DFT results

compound & symmetry & functional & result \\
\hline
SrCoSbO$_{5}$ & C2/c, monoclinic & r2SCAN+U & electrons per atom (filled shells, Co 3d) 6.8; band centre from the valence band top (filled shells, Co 3d) -4.32 eV; electrons per atom (filled shells, Sb 5s) 0.7; band centre from the valence band top (filled shells, Sb 5s) -8.25 eV; electrons per atom (filled shells, Sb 5p) 1.0; band centre from the valence band top (filled shells, Sb 5p) -4.85 eV \\
FrCdCmSe$_{3}$ & Cmcm, orthorhombic & r2SCAN+rVV10 & electrons per atom (filled shells, Cd 4d) 10; band centre from the valence band top (filled shells, Cd 4d) -8.04 eV; electrons per atom (filled shells, Cm 6d) 1.9; electrons per atom (filled shells, Cm 5f) 7.2; band centre from the valence band top (filled shells, Cm 5f) -2.48 eV; electrons per atom (filled shells, Se 4p) 4.9 \\
Ti$_{3}$Ir$_{2}$Ga & P4/mmm, tetragonal & DFT (r2SCAN) & electrons per atom (filled shells, Ga 4p) 2.5; band centre from the Fermi level (filled shells, Ga 4p) -3.07 eV \\
Ca$_{2}$Au$_{4}$SnGe$_{3}$ & P$\bar{4}$m2, tetragonal & DFT (r2SCAN) & electrons per atom (filled shells, Au 5d) 9.6; band centre from the Fermi level (filled shells, Au 5d) -5.16 eV; electrons per atom (filled shells, Sn 5s) 1.6; band centre from the Fermi level (filled shells, Sn 5s) -7.39 eV; electrons per atom (filled shells, Sn 5p) 2.9; band centre from the Fermi level (filled shells, Sn 5p) -3.53 eV \\
Y$_{6}$Rh$_{5}$Zn & Immm, orthorhombic & DFT (r2SCAN) & electrons per atom (filled shells, Y 4d) 2.1; band centre from the Fermi level (filled shells, Y 4d) -2.36 eV; electrons per atom (filled shells, Rh 4d) 8.4; band centre from the Fermi level (filled shells, Rh 4d) -2.41 eV; electrons per atom (filled shells, Zn 3d) 9.9; band centre from the Fermi level (filled shells, Zn 3d) -7.50 eV \\
CsBaNbO$_{4}$ & P2$_{1}$/m, monoclinic & r2SCAN+rVV10 & electrons per atom (filled shells, O 2p) 5.0; band centre from the valence band top (filled shells, O 2p) -1.07 eV \\
SrCuOSe & P6$_{3}$mc, hexagonal & DFT (r2SCAN) & electrons per atom (filled shells, Cu 3d) 9.5; band centre from the Fermi level (filled shells, Cu 3d) -2.41 eV; electrons per atom (filled shells, O 2p) 5.3; band centre from the Fermi level (filled shells, O 2p) -2.20 eV; electrons per atom (filled shells, Se 4p) 5.0; band centre from the Fermi level (filled shells, Se 4p) -2.77 eV \\
SmAuIn & P$\bar{6}$2m, hexagonal & DFT (r2SCAN) & electrons per atom (filled shells, In 5p) 2.4; band centre from the Fermi level (filled shells, In 5p) -2.63 eV \\
USc$_{2}$NbC$_{4}$ & P2/m, monoclinic & DFT (r2SCAN) & electrons per atom (filled shells, U 6d) 3.0; electrons per atom (filled shells, U 5f) 2.6; band centre from the Fermi level (filled shells, U 5f) -1.71 eV; electrons per atom (filled shells, Sc 3d) 1.7; electrons per atom (filled shells, Nb 4d) 3.7; electrons per atom (filled shells, C 2p) 3.2 \\
HfTi$_{3}$CN$_{3}$ & Pm$\bar{3}$m, cubic & DFT (r2SCAN) & electrons per atom (filled shells, Hf 5d) 2.3; band centre from the Fermi level (filled shells, Hf 5d) -5.19 eV; electrons per atom (filled shells, Ti 3d) 2.5; band centre from the Fermi level (filled shells, Ti 3d) -3.81 eV; electrons per atom (filled shells, C 2p) 3.4; band centre from the Fermi level (filled shells, C 2p) -3.85 eV \\
HfZrZn3 & Cmcm & DFT (r2SCAN) & electrons per atom (filled shells, Hf 5d) 3.4; band centre from the Fermi level (filled shells, Hf 5d) -1.64 eV; electrons per atom (filled shells, Zr 4d) 3.6; band centre from the Fermi level (filled shells, Zr 4d) -1.65 eV; electrons per atom (filled shells, Zn 3d) 9.9; band centre from the Fermi level (filled shells, Zn 3d) -7.21 eV \\
AmB$_{2}$O$_{4}$Cl & P$\bar{1}$, triclinic & DFT (r2SCAN) & electrons per atom (filled shells, Am 6d) 1.1; band centre from the valence band top (filled shells, Am 6d) -4.09 eV; electrons per atom (filled shells, Am 5f) 6.2; band centre from the valence band top (filled shells, Am 5f) -0.61 eV; electrons per atom (filled shells, B 2p) 1.1; band centre from the valence band top (filled shells, B 2p) -6.78 eV \\